At the r2SCAN+rVV10 level, the reaction Zn-O + H2O → Zn-OH + H-O of one molecule with one Zn-O bond in ZnSnO$_3$ with an amorphous structure (at one 1.98 Å bond picked for a low product, with the attacked Zn bonded to 5 O, and the leaving O to 2 Zn and 2 Sn at angles of 94°, 102° and 108° to the bond, with the molecule beside it, before it reacts) (remark: a learned potential made the glass) shows an interatomic distance from the attacked Zn center to the leaving-group O of 2.04 Å, an interatomic distance from the attacked Zn center to the O of the reacting molecule of 2.76 Å, an O–H distance (O from the molecule, H the transferred atom) of 0.99 Å and an interatomic distance between the departing O and the migrating H of 3.36 Å.